r2SCAN meta-GGA run on tetragonal Sn3GaMg4Sr2 in P-4m2 finished: nearest neighbours (Mg–Sn) = 2.79 Å, nearest neighbours (Mg–Ga) = 2.84 Å, nearest neighbours (Sr–Mg) = 3.60 Å
r2SCAN+rVV10 run on monoclinic Al2BaAs2 in P21/c finished: nearest neighbours (Al–As) = 2.50 Å, nearest neighbours (Ba–As) = 3.25 Å
r2SCAN+rVV10 run on monoclinic C12H12CoS in C2 finished: nearest neighbours (C–H) = 1.08 Å, nearest neighbours (C–C) = 1.39 Å, nearest neighbours (C–S) = 1.78 Å, nearest neighbours (Co–C) = 2.02 Å
r2SCAN+U run on monoclinic WTi2O6 in C2/m finished: nearest neighbours (Ti–O) = 1.93 Å, nearest neighbours (W–O) = 2.03 Å
r2SCAN meta-GGA run on orthorhombic IrSr2B10 in Pbam finished: nearest neighbours (B–B) = 1.71 Å, nearest neighbours (Ir–B) = 2.23 Å, nearest neighbours (Sr–B) = 2.98 Å
r2SCAN meta-GGA run on orthorhombic AuTi4C2 in Cmcm finished: nearest neighbours (Ti–C) = 2.11 Å, nearest neighbours (Ti–Au) = 2.60 Å
r2SCAN meta-GGA run on monoclinic Cu5Ca4Ge3 in Cm finished: nearest neighbours (Cu–Ge) = 2.47 Å, nearest neighbours (Cu–Cu) = 2.52 Å, nearest neighbours (Ca–Cu) = 2.90 Å, nearest neighbours (Ca–Ge) = 3.01 Å
r2SCAN+rVV10 run on monoclinic NpCaBa2S6 in P21/c finished: nearest neighbours (Np–S) = 2.52 Å, nearest neighbours (Ca–S) = 2.74 Å, nearest neighbours (Ba–S) = 3.15 Å